{"formula": "AgMgSr", "case": "thin (100)-oriented layer, about 9 Å thick (on the ordered crystal's own axes), with Cu for the outermost Ag", "xc": "DFT (PBEsol)", "work function [eV]": 3.0}
{"formula": "Mo₂As₃(001)", "sg": "P2₁/m, #11", "case": "8.6 Å film", "xc": "DFT (PBEsol)", "density of states within about 0.2 eV of the Fermi level [states/eV per atom]": 0.591}
{"formula": "SrCuPtGe2", "sg": "I-4m2", "case": "(100) surface, 12.9 Å film", "xc": "r2SCAN+SOC", "surface energy [J/m2]": 0.9}
{"formula": "Fe₂BiLaO₆", "sg": "R32, #155", "xc": "WC", "density of states within about 0.4 eV of the Fermi level [states/eV per atom]": 0.544, "spin polarisation near the Fermi level [%]": -50.80, "largest spin moment on one atom [μB]": 3.327}
{"formula": "Cd₃Mg₂Se₂Te₃(100)", "sg": "Imm2, #44", "case": "4.5 Å film", "xc": "hybrid DFT (HSE06)", "ionization potential [eV]": 6.1}
{"formula": "Zn4S3Te", "sg": "P-4m2", "case": "neutral S vacancy (site 1 of 2), 32-atom cell", "xc": "DFT (r2SCAN)", "calculated widest gap near the Fermi level [eV]": 1.286, "calculated gap between filled and empty levels [eV]": 1.286}
{"formula": "Ga₃Fe₄V", "sg": "I4/mmm, #139", "xc": "DFT (PBEsol)", "density of states within about 0.4 eV of the Fermi level [states/eV per atom]": 0.914, "spin polarisation near the Fermi level [%]": -31.94, "largest spin moment on one atom [μB]": 0.326}
{"formula": "SnMgGe₂O₆", "sg": "C2/c, #15", "xc": "r2SCAN+rVV10", "volume [Å³/atom]": 14}
{"formula": "Fe₅Mn₂(100)", "sg": "P-1, #2", "case": "8.7 Å film", "xc": "DFT (r2SCAN)", "magnetic moment [μB/atom]": 3.1}
{"formula": "Cu₃PtAg₄", "sg": "C2/m, #12", "xc": "DFT (PBEsol)", "formation energy [eV/atom]": 0.1}
{"formula": "NiPtCo₂Fe₄", "sg": "P4/mmm, #123", "case": "neutral nickel vacancy (V(Ni)), 32-atom cell", "xc": "DFT (PBEsol)", "density of states within about 0.4 eV of the Fermi level [states/eV per atom]": 1.187, "spin polarisation near the Fermi level [%]": -29.96, "net spin moment of the cell [μB]": 57.56, "largest spin moment on one atom [μB]": 2.685}
{"formula": "orthorhombic AlDyO₃", "xc": "DFT (r2SCAN)", "remark": "doubtful: it includes the strain energy of another functional's geometry", "formation energy [eV/atom]": -3.6, "observed": "formation enthalpy = -1794.6 kJ/mol (perovskite, 298 K)"}
{"formula": "Y₂BaS₃(10-10)", "sg": "P-3m1, #164", "case": "10.3 Å film", "xc": "hybrid DFT (HSE06)", "calculated band gap [eV]": 0.0}
{"formula": "Sc3Au2CuZn3", "sg": "P-62m", "xc": "SCAN+rVV10", "density of states within about 0.2 eV of the Fermi level [states/eV per atom]": 0.579}
{"formula": "Ga₂Pt₂Ca", "sg": "P4/nmm, #129", "xc": "DFT (r2SCAN)", "lattice constant a [Å]": 4.133, "lattice constant c [Å]": 10.86, "density [g/cm³]": 10.20, "mean distance to the nearest neighbour [Å]": 2.647, "shortest distance between two atoms [Å]": 2.495}
{"formula": "W₇Nb", "sg": "P4/mmm, #123", "case": "substitutional molybdenum impurity at the tungsten site (Mo(W)) (site 4 of 4), 1 in 28", "xc": "hybrid DFT (HSE06)", "substitution energy [eV]": 0.0}